When VPd3Au2 in Cmmm (on the lattice of TiPd3Au2) is calculated with HSE06 (remark: doubtful: the cell isn't fully relaxed), the calculated VBM–CBM gap is 0.00 eV.
We ran optB86b-vdW on SiSTe in R-3m (-0.75% biaxial strain in the (0001) plane) and found that its calculated VBM–CBM gap is 0.00 eV.
We ran PBEsol on lead cadmium tin telluride (Pb₃CdSn₂Te₆) in Amm2 and found that its calculated VBM–CBM gap is 0.00 eV.
When RbKAuAs in P21/m (-0.75% biaxial strain in the (010) plane) is calculated with HSE06, the calculated VBM–CBM gap is 1.60 eV.
We ran HSE12s on In₂GaZnAu₄Ba₂ in C222 ((001)-plane biaxial strain: -1%) and found that its calculated VBM–CBM gap is 0.00 eV.
We ran DD-r2SCANH+SOC on tin sulfide (Sn₂S₅) in C2/m and found that its calculated VBM–CBM gap is 1.53 eV.
We ran GAM on ordered Cd₀.₂₅Hg₀.₇₅Te in R3m (P = 0.5 GPa) and found that its calculated VBM–CBM gap is 0.00 eV.
When gallium aluminum phosphide (Ga₂AlP₃) in Cmc2₁ is calculated with optPBE-vdW, the calculated VBM–CBM gap is 1.60 eV.